DFT results

With revPBE+D3, we obtain for the (100) surface of Ga2AlPAs2 (space group I-4m2) (7.9 Å film) an electron affinity of 3.9 eV. With hybrid DFT (HSE06), we obtain for an isolated sheet of BiSbS₂I₂ (space group Pmn2₁) (2 layers) an electron affinity of 3.9 eV. Calculations on a (10-11)-oriented surface of T2-Al₂MgC₂ (10.5 Å film) with PBEsol+D3 yield an electron affinity of 2.0 eV. Calculations on a (100)-oriented surface of CuNiCoRu (space group I-4m2) (3.6 Å film) with DFT (r2SCAN) yield an electron affinity of 4.7 eV. Calculations on a sheet of BiSbTe3 (space group C2/m) (2 layers) with PBEsol+D3 yield an electron affinity of 4.4 eV. Calculations on an isolated sheet of CdI₂ (space group R3m) (3 layers) with HSE06+D3(BJ) yield an electron affinity of 3.7 eV. Calculations on a (11-20)-oriented surface of SnGe₂Se₂Te (space group P3m1) (4.1 Å film) with HSEsol yield an electron affinity of 3.9 eV. Calculations on a (100)-oriented surface of SnLa₂S₅ (space group Pbam) (4.0 Å film) with DFT-PBE yield an electron affinity of 5.0 eV. With DFT (r2SCAN), we obtain for a (010)-oriented surface of PbTe (space group P6₃/mmc) (11.6 Å film) an electron affinity of 4.2 eV. When PbTe (phase not stated) is measured, the electron affinity is 4.6 eV (77 K). With DFT (r2SCAN), we obtain for an isolated sheet of CdCl₂ an electron affinity of 3.7 eV. Calculations on the (010) surface of GaBO2S (space group Ima2) (13.5 Å film) with DFT-PBE yield an electron affinity of 5.0 eV. With DFT (r2SCAN), we obtain for a (101)-oriented surface of tetragonal TlSe (space group I4/mcm) (8.1 Å film) an electron affinity of 4.1 eV. With TPSS, we obtain for the (100) surface of Cd2ZnSe3 (space group I-4m2) (4.3 Å film) an electron affinity of 3.6 eV. With BLYP, we obtain for a (11-20)-oriented surface of YLuO₃ (space group P3m1) (7.2 Å film) an electron affinity of 1.0 eV. With DFT-PBEsol, we obtain for a (11-20)-oriented surface of GaScN₂ (space group P3m1) (8.4 Å film) an electron affinity of 2.5 eV. With PBE+D3(BJ), we obtain for an isolated sheet of SnZrS₄ (space group P2/m) (3 layers) an electron affinity of 6.4 eV. With DFT-PBEsol, we obtain for a (11-20)-oriented surface of ZnMgS₂ (space group R3m) (7.8 Å film) an electron affinity of 3.4 eV. With DFT (LDA), we obtain for an isolated sheet of GaInSe₂ (space group P6₃mc) (4 layers) (remark: doubtful) an electron affinity of 4.8 eV. With BLYP, we obtain for the (11-20) surface of ZnGeN2 (space group R3m) (9.7 Å film) an electron affinity of 4.7 eV. Calculations on a (100) slab of AlKF₄ (about 7 Å thick (on the ordered crystal's own axes), with Cl for the outermost F) with DFT (r2SCAN) yield an electron affinity of 2.1 eV. Calculations on the (100) surface of anhydrite (CaSO4) (space group Cmcm) (10.5 Å film) with DFT (r2SCAN) yield an electron affinity of 1.3 eV. With vdW-DF-C09, we obtain for an isolated sheet of MoWS₂Te₂ (space group Cm) (1 layer) (remark: doubtful) an electron affinity of 4.7 eV. Calculations on the (10-10) surface of hexagonal LaCl3 (space group P63/m) (13.2 Å film) with DFT-PBEsol yield an electron affinity of 3.9 eV. With HSE06@PBE, we obtain for a (010)-oriented surface of Ge₂SiN₄ (space group P2₁/m) (6.0 Å film) an electron affinity of 4.4 eV. With HSE06@PBE, we obtain for the (100) surface of ZrO2 (space group Pca21) (8.0 Å film) an electron affinity of 2.8 eV. Experiment gives ZrO2 (phase not stated) an electron affinity of 2.5 eV. With DFT-PBEsol, we obtain for a (001)-oriented surface of NbYO₄ (space group P2/c) (10.5 Å film) an electron affinity of 3.7 eV. Calculations on an isolated sheet of As₂Se₃ (space group C2/m) (2 layers) with PBE+D3(BJ) yield an electron affinity of 4.4 eV. With DFT-PBE, we obtain for a (11-20)-oriented surface of ZnCdMg₂O₄ (space group P3m1) (5.1 Å film) an electron affinity of 3.9 eV. With HSE06@PBE, we obtain for a (11-20)-oriented surface of AlGaPSb (space group R3m) (6.2 Å film) an electron affinity of 4.6 eV. With DFT-PBEsol, we obtain for the (001) surface of rock-salt CsCl (space group Fm-3m) (10.4 Å film) an electron affinity of 1.1 eV. With DFT-PBE, we obtain for a (0001)-oriented surface of phenacite-type Ge₃N₄ (7.8 Å film) an electron affinity of 5.3 eV. With DFT-PBEsol, we obtain for a (11-20)-oriented surface of AlInCO (space group P3m1) (3.4 Å film) an electron affinity of 4.7 eV.